{"formula": "bixbyite yttrium sesquioxide", "case": "nitrogen-hafnium pair (N_{O}–Hf_{Y}), charge -1, spin 1/2, on the Y site with 6 O at a mean 2.28 Å, about C1 symmetry, nucleus: Y with 6 O at 2.28 to 2.36 Å, with the most spin", "xc": "DD-PBE0 on HSE06 geometries", "remark": "hardly checked against measurements for such a metal; the orbital term is left out, and may be large; the isotropic part lacks core polarization", "A_iso(⁸⁹Y) [MHz]": -46.1, "axial component b of the ⁸⁹Y hyperfine tensor (where A∥ = a + 2b) [MHz]": -2.17}